Simulation summary

alpha-Al2O3, complex formed by a native oxygen interstitial and substitutional silicon on the aluminum site (O_{i}–Si_{Al}), charge +1, atom: Al with 6 O at 1.83 to 2.25 Å, 2.9 Å from the defect by PBEsol ΔSCF on r2SCAN geometries (remark: such values missed their lab check, which had only other elements) → core-level Al 2p binding-energy shift (relative to the perfect crystal) 0.56 eV